DFT results

bare (100) face of TiN, reaction BuCCH → C6H9* + H* (by C-H scission, with the H going to the surface's N; BuCCH = 1-hexyne), 1.16 nm² periodic slab model; optB88-vdW//r²SCAN+rVV10 (remark: r2SCAN+rVV10 missed its lab check on barriers); activation energy from the adsorbed state 1.07 eV; ETS − E(separated reactants) 0.07 eV